Calculated properties

Formula, Symmetry, Method, Bulk elastic modulus [GPa]
Sc2C3N6, R32, HSE06, 98